* α-cristobalite SiO2(101) with 4.9 single silanols per nm², band of the Mo-Cl stretch of Cl bonded to Mo (one mode per cell) at the reacting site after the step O-MoCl4* + BEt3 → O-MoEtCl3* + BEt2Cl (earlier: MoCl5 binds at O-H and loses Cl as HCl), 1.6 nm² cell: r²SCAN+rVV10 (remark: not checked against measurements; the product may have lower forms; less sure, as it couples to atoms that were held) infrared intensity (per cell, field normal to the surface) 9.2 km/mol